Simulation summary

Q: What does LAK on r2SCAN geometries give for a Ga atom (bonded to 4 O; to 5 O without the defect; 3.81 Å from the defect) at an O vacancy holding one H (charge +1; as H on metal; the missing O was bonded to 2 In and 1 Ga; nearest metals Ga at 1.9 Å, In at 2.0 Å, In at 2.4 Å, Ga at 3.3 Å and Zn at 3.4 Å) in amorphous InGaZnO4 (cooled at 3 K/ps) (remark: such values missed their lab check; a learned potential made the glass)?
A: The gallium-71 quadrupolar coupling C_Q is 18.9 MHz.